the gas-phase dissociation InMe(NEt2) → InMe + NEt2 was studied in ωB97M-V//ωB97X-D3(BJ) (remark: not checked against measurements), where its bond cleavage energy at 0 K equals 1.02 eV.
Within PBE0-D3(BJ)//ωB97X-D3(BJ), the gas-phase dissociation SiH3(vinyl) → SiH3 + C2H3 (remark: not checked against measurements) is found to have a bond cleavage energy at 0 K of 3.94 eV.
Within ωB97M-V//ωB97X-D3(BJ), the gas-phase dissociation AlCl2(OtBu) → AlCl2 + OtBu (remark: not checked against measurements) is found to have a bond cleavage energy at 0 K of 4.99 eV.
the gas-phase dissociation Ir(allyl)(CO)2 → Ir(allyl)(CO) + CO was studied in PBE0-D3(BJ)//ωB97X-D3(BJ) (remark: not checked against measurements), where its bond cleavage energy at 0 K equals 2.68 eV.
Within B2GP-PLYP-D3(BJ)//ωB97X-D3(BJ), the gas-phase dissociation CoCl(tmeda) → CoCl + tmeda (tmeda: tetramethylethylenediamine) (remark: not checked against measurements; the double hybrid and the other functionals disagree; spin-contaminated; an electronic state is unsure) is found to have a bond cleavage energy at 0 K of 3.01 eV.
Within r2SCAN-D4//ωB97X-D3(BJ), the gas-phase dissociation Ni(CO)3(NMe3) → Ni(CO)3 + NMe3 (remark: not checked against measurements) is found to have a bond cleavage energy at 0 K of 0.95 eV.
the removal of one sulfur atom from an isolated WSCl4 molecule to leave WCl4 was studied in B2GP-PLYP-D3(BJ)//ωB97X-D3(BJ) (remark: not checked against measurements), where its bond cleavage energy at 0 K equals 4.45 eV.
Within ωB97M-V//ωB97X-D3(BJ), the removal of one iodine atom from an isolated RuI3 molecule to leave RuI2 (remark: not checked against measurements) is found to have a bond cleavage energy at 0 K of 1.35 eV.
the SiF(OH) + OH dissociation channel of the isolated SiF(OH)2 molecule was studied in ωB97M-V//ωB97X-D3(BJ) (remark: not checked against measurements), where its bond cleavage energy at 0 K equals 3.19 eV.
the gas-phase dissociation Ru(Me-amd)2(CO) → Ru(Me-amd)(CO) + Me-amd (Me-amd: N,N'-dimethylacetamidinato) was studied in ωB97M-V//ωB97X-D3(BJ) (remark: not checked against measurements), where its bond cleavage energy at 0 K equals 3.53 eV.
Within r2SCAN-D4//ωB97X-D3(BJ), the gas-phase dissociation Mo(NtBu)2Me2 → Mo(NtBu)2Me + CH3 (remark: not checked against measurements) is found to have a bond cleavage energy at 0 K of 2.83 eV.
Within r2SCAN-D4//ωB97X-D3(BJ), the gas-phase dissociation SiF(OMe)2 → SiF(OMe) + OCH3 (remark: not checked against measurements) is found to have a bond cleavage energy at 0 K of 2.89 eV.
the removal of one oxygen atom from an isolated RuOBr3 molecule to leave RuBr3 was studied in r2SCAN-D4//ωB97X-D3(BJ) (remark: not checked against measurements), where its bond cleavage energy at 0 K equals 4.58 eV.
Within PBE0-D3(BJ)//ωB97X-D3(BJ), the gas-phase dissociation Ru(PhEt) → Ru + PhEt (PhEt: ethylbenzene) (remark: not checked against measurements; an atom's spin-orbit lowering may be too small) is found to have a bond cleavage energy at 0 K of 1.80 eV.
the fragmentation of SiI into silicon and iodine atoms in the vapor phase was studied in PBE0-D3(BJ)//ωB97X-D3(BJ) (remark: not checked against measurements), where its bond cleavage energy at 0 K equals 3.13 eV.
the gas-phase dissociation IrCl2(NH2) → IrCl2 + NH2 was studied in PBE0-D3(BJ)//ωB97X-D3(BJ) (remark: not checked against measurements), where its bond cleavage energy at 0 K equals 2.70 eV.
Within ωB97M-V//ωB97X-D3(BJ), the CH2FCF2 + CHF2 dissociation channel of the isolated CHF2CF2CH2F molecule (parent molecule: 1,1,2,2,3-pentafluoropropane) (remark: not checked against measurements) is found to have a bond cleavage energy at 0 K of 3.98 eV.
the removal of one chlorine atom from an isolated Zr(GeH3)Cl3 molecule to leave Zr(GeH3)Cl2 was studied in ωB97M-V//ωB97X-D3(BJ) (remark: not checked against measurements), where its bond cleavage energy at 0 K equals 5.07 eV.
Within B2GP-PLYP-D3(BJ)//ωB97X-D3(BJ), the removal of one chlorine atom from an isolated MoClBr molecule to leave MoBr (remark: not checked against measurements) is found to have a bond cleavage energy at 0 K of 3.92 eV.
the TiCl2(NH2) + NH2 dissociation channel of the isolated TiCl2(NH2)2 molecule was studied in B2GP-PLYP-D3(BJ)//ωB97X-D3(BJ) (remark: not checked against measurements), where its bond cleavage energy at 0 K equals 3.54 eV.
the gas-phase dissociation HfCl3(OtBu) → HfCl2(OtBu) + Cl was studied in PBE0-D3(BJ)//ωB97X-D3(BJ) (remark: not checked against measurements), where its bond cleavage energy at 0 K equals 5.26 eV.
Within B2GP-PLYP-D3(BJ)//ωB97X-D3(BJ), the gas-phase dissociation VCl3(NMe2) → VCl2(NMe2) + Cl (remark: not checked against measurements; spin-contaminated) is found to have a bond cleavage energy at 0 K of 2.89 eV.
the removal of one fluorine atom from an isolated MgF(OH) molecule to leave Mg(OH) was studied in CCSD(T)//ωB97X-D3(BJ) (remark: not checked against measurements), where its bond cleavage energy at 0 K equals 6.10 eV.
the gas-phase dissociation Si(NH2)(NMe2)2 → Si(NH2)(NMe2) + NMe2 was studied in ωB97M-V//ωB97X-D3(BJ) (remark: not checked against measurements), where its bond cleavage energy at 0 K equals 1.71 eV.
Within r2SCAN-D4//ωB97X-D3(BJ), the IrF + CO dissociation channel of the isolated IrF(CO) molecule (remark: not checked against measurements; includes a large, rough spin-orbit shift) is found to have a bond cleavage energy at 0 K of 3.15 eV.
the removal of one bromine atom from an isolated LuBr2 molecule to leave LuBr was studied in r2SCAN-D4//ωB97X-D3(BJ) (remark: not checked against measurements), where its bond cleavage energy at 0 K equals 4.25 eV.
Within r2SCAN-D4//ωB97X-D3(BJ), the gas-phase dissociation InMe2(SH) → InMe(SH) + CH3 (remark: not checked against measurements) is found to have a bond cleavage energy at 0 K of 2.39 eV.
Within r2SCAN-D4//ωB97X-D3(BJ), the gas-phase dissociation Re(O)Me → ReO + CH3 (remark: not checked against measurements; a ground state's spin is unsure; lacks the spin-orbit correction) is found to have a bond cleavage energy at 0 K of 3.22 eV.
Within CCSD(T)//ωB97X-D3(BJ), the gas-phase dissociation ZnMe(nPr) → Zn(nPr) + CH3 (remark: not checked against measurements) is found to have a bond cleavage energy at 0 K of 3.15 eV.
the gas-phase dissociation PtCp(OH) → Pt(OH) + Cp was studied in ωB97M-V//ωB97X-D3(BJ) (remark: not checked against measurements), where its bond cleavage energy at 0 K equals 3.28 eV.
Within ωB97M-V//ωB97X-D3(BJ), the gas-phase dissociation YMe2 → YMe + CH3 (remark: not checked against measurements) is found to have a bond cleavage energy at 0 K of 2.33 eV.
Within B2GP-PLYP-D3(BJ)//ωB97X-D3(BJ), the gas-phase dissociation SiMe(OSiH3) → Si(OSiH3) + CH3 (remark: not checked against measurements) is found to have a bond cleavage energy at 0 K of 3.07 eV.